Computed values

Calculations on GePoO4 [I41/amd] with r2SCAN yield a ΔE(VB1–VB2) of 0.00 eV.

Calculations on C12H11Br2HgN9O [P-1] with r2SCAN+rVV10 yield an oxygen electric field gradient (V_zz) of -14.2 ×10²¹ V/m², an EFG asymmetry parameter η at the O site of 0.81, an O quadrupolar coupling constant C_Q (absolute value) of 8.80 MHz and a highest NQR transition frequency for O of 2.40 MHz.

Calculations on C18H18Eu2N2O22 [P-1] with r2SCAN+rVV10 yield a nitrogen electric field gradient (V_zz) of -2.30 ×10²¹ V/m², an EFG asymmetry parameter η at the N site of 0.91, a N quadrupolar coupling constant C_Q (absolute value) of 1.14 MHz and a highest NQR transition frequency for N of 1.11 MHz.

Calculations on IrSe2 [P-1] with r2SCAN+rVV10 yield an energy above hull (E_hull) of 66 meV/atom, a cohesive energy per atom of 4.68 eV per atom, a crystal density of 9.07 g/cm^3 and a DFT+SOC formation energy of -0.347 eV per atom.

With r2SCAN, we obtain for Pt9Al2Sb [P4/mmm] an aluminum electric field gradient (V_zz) of -0.20 ×10²¹ V/m², an EFG asymmetry parameter η at the Al site of 0.00, an Al quadrupolar coupling constant C_Q (absolute value) of 0.700 MHz, a highest NQR transition frequency for Al of 0.210 MHz, an antimony electric field gradient (V_zz) of 6.07 ×10²¹ V/m² and an EFG asymmetry parameter η at the Sb site of 0.00.

Calculations on MgMnUO6 [P42nm] with r2SCAN+U yield a ΔE_f of -2.70 eV per atom.

Calculations on Li3NpSn2S6 [C2/m] with r2SCAN yield a sulfur 3p occupation number per atom of 4.7 and a barycentre of the filled part of the S 3p band referenced to the Fermi energy of -3.09 eV.

Calculations on Li6NiFe(CO3)2(PO4)2 [Pm] with r2SCAN+U yield a T_ord (mean field) of 17 K and a Curie–Weiss θ of -13 K.